Computed values

We ran HISS on the N_O defect in a-Ga-Zn-O (Ga/Zn = 1/5) (Fermi level at the conduction band edge, reference states ½N₂ and ½O₂, oxygen site with original nearest neighbors Ga (1.80 Å) and Zn (1.89, 1.98 Å)) (remark: a learned potential made the glass; not checked against measurements, and a related check on crystals missed; a single hole may be bound too weakly; one site in one model) and found that its formation energy (charge 0) is 4.54 eV.
When an O vacancy near the interface of amorphous HfO2 on amorphous InGa3Zn2O8 (4.0 Å into the amorphous InGa3Zn2O8 from interface 2, at a site bonded to 1 Ga + 3 In, Fermi level at the VBM of amorphous InGa3Zn2O8, against O2 molecules) is calculated with HISS (remark: one site in one model; the defect moves or rebonds away from this site; not converged with the cell's size; not checked against measurements), the formation energy (charge +1) is -0.33 eV.
When an interstitial O2 molecule in amorphous In-Ga-Zn oxide (In:Ga:Zn = 2:1:3) (at a site beside a void where it rests at charge 0 as a triplet O2 molecule, with O bonded to Zn at 2.29 Å, and O bonded to In at 2.55 Å, Fermi level at the conduction band minimum, against O2 gas) is calculated with HSE06 (remark: a learned potential made the glass; not checked against measurements, and a related check on crystals missed; without dispersion; one site in one model), the formation energy (charge 0) is 2.58 eV and the formation energy (charge -1) is 1.46 eV.
When H adatom on Ir(111) already carrying 3.9 I atoms/nm² (surface cell area 1.03 nm²) is calculated with RPBE//rev-vdW-DF2 (remark: the same calculation in rev-vdW-DF2 missed its lab check on clean surfaces), the formation energy (against H2(g)) is -0.25 eV and the change in adsorption energy from the clean surface (positive if weaker) is 0.12 eV.
When CH3NC adsorbed on Ru(0001) is calculated with rev-vdW-DF2 (remark: this method missed its lab check), the formation energy (against CH4(g), NH3(g) and H2(g)) is 1.91 eV.
When the Cl_O defect in a-In-Zn-O (In/Zn = 1/5) (O site with Zn nearest neighbors at 1.94, 1.94, 2.03 and 2.14 Å before doping, EC − EF = 0, energies referred to ½Cl₂ and ½O₂) is calculated with HISS (remark: a learned potential made the glass; not checked against measurements; one site in one model), the formation energy (charge +1) is 1.01 eV.
We ran r2SCAN+rVV10//rev-vdW-DF2 on SiClI₂/IrSi(011), Si-terminated, axes b < a < c (remark: the same calculation in rev-vdW-DF2 missed its lab check; some starts fell apart, so it may be short-lived) and found that its formation energy (against HCl(g), SiH4(g), HI(g) and H2(g)) is -4.39 eV.
When SiCl2SiCl3 adsorbed on Ni/Si-terminated NiSi(111) is calculated with RPBE//rev-vdW-DF2 (remark: the same calculation in rev-vdW-DF2 missed its lab check), the formation energy (against HCl(g), SiH4(g) and H2(g)) is -3.65 eV.
We ran rev-vdW-DF2 on atomic H adsorbed on Mo(321) precovered with 10.8 F per nm² (1.11 nm² cell) (remark: this method missed its lab check on clean surfaces) and found that its formation energy (against H2(g)) is -0.27 eV and its change in adsorption energy from the clean surface (positive if weaker) is 0.50 eV.
When a missing Si atom close to the Si₃N₄/Si(001) heterointerface (Si region, 2.5 Å from interface no. 2, 4 Si in the site's first coordination shell, εF at the Si valence band top, atoms exchanged with elemental Si) is calculated with HISS (remark: one site in one model; includes a wider rearrangement of the stack; not checked against measurements), the formation energy (charge 0) is 1.56 eV.
We ran RPBE//rev-vdW-DF2 on cyclo[CH₂CH₂CH₂CH₂CH](ads) on NbSi₂(10-12), Si-terminated (remark: the same calculation in rev-vdW-DF2 missed its lab check) and found that its formation energy (against CH4(g) and H2(g)) is 4.59 eV.
We ran RPBE//rev-vdW-DF2 on adsorbed Co(CO)₂ on Al/Co-terminated CoAl(110) (remark: the same calculation in rev-vdW-DF2 missed its lab check) and found that its formation energy (against Co(s), CH4(g), H2O(g) and H2(g)) is 3.02 eV.
When substitutional F at the O site in amorphous InGaZnO₄ quenched at 270 K/ps (O site with d(O–Ga) = 1.90 Å, d(O–Zn) = 1.98, 2.05 Å and d(O–In) = 2.19 Å in the defect-free cell, εF at CBM, μ = ½E(F₂) and ½E(O₂)) is calculated with HSE06 (relaxed in HSE06) (remark: a learned potential made the glass; not checked against measurements; one site in one model; includes a lasting rearrangement of the glass), the formation energy (charge -1) is 0.59 eV.
When Ti(HN(CH3)2)(NH2) adsorbed on N/Ti-terminated TiN(100) is calculated with optB88-vdW//rev-vdW-DF2 (remark: the same calculation in rev-vdW-DF2 missed its lab check), the formation energy (against Ti(s), CH4(g), NH3(g) and H2(g)) is 0.66 eV.
When SiI₂N(CH₃)₂ adsorbed on the Si-terminated (10-11) surface of hexagonal MoSi₂ is calculated with rev-vdW-DF2 (remark: this method missed its lab check), the formation energy (against CH4(g), NH3(g), SiH4(g), HI(g) and H2(g)) is -1.59 eV.
We ran DD-PBE0 on the Cl_O defect in a-In-Ga-Zn-O with a cation ratio of In:Ga:Zn = 1:2:1 (Fermi level at the conduction band edge, reference states ½Cl₂ and ½O₂, oxygen site with original nearest neighbors Ga (1.86 Å) and In (2.06, 2.16 Å)) (remark: a learned potential made the glass; not checked against measurements; one site in one model; may include the glass's own relaxation) and found that its formation energy (charge +1) is 2.39 eV.